At the r²SCAN level, K$_{2}$Zn$_{7}$Po$_{4}$ (space group #10) (NSP calculation) shows a density of 6.29 g cm⁻³, a cohesive energy E$_{c}$ of 1.81 eV per atom and a total DOS at the Fermi energy of 0.285 per eV per atom.
According to r2SCAN+rVV10, Sc$_{2}$ZrSiP$_{2}$S$_{12}$ (space group #2) has a density of 2.74 g cm⁻³ and a cohesive energy E$_{c}$ of 4.66 eV per atom.
According to r²SCAN, yttrium silicide (Y$_{2}$Si$_{5}$) (space group #8) has a density of 3.79 g cm⁻³, a decomposition energy (negative if stable) of 86 meV per atom, a cohesive energy E$_{c}$ of 4.98 eV per atom and a total DOS at the Fermi energy of 0.34 per eV per atom.
At the r²SCAN level, yttrium molybdenum nitride (Y$_{2}$MoN$_{3}$) (space group #6) shows a density of 6.79 g cm⁻³, a decomposition energy (negative if stable) of 62 meV per atom, a cohesive energy E$_{c}$ of 6.17 eV per atom and a total DOS at the Fermi energy of 0.10 per eV per atom.